Computed values

H elimination from adsorbed AlH(CH3)2 to adsorbed Al(CH3)2 on Al-terminated RuAl(100) carrying 3.1 Cp/nm² (1.61 nm² cell) was studied in harmonic transition-state theory on r2SCAN+rVV10//rev-vdW-DF2 (remark: the same calculation in rev-vdW-DF2 missed its lab check on clean surfaces' barriers; any barrier to entering the layer is left out), where its decadic logarithm of the reactive sticking coefficient at 300 °C in the absence of blocking by the layer equals -4.4.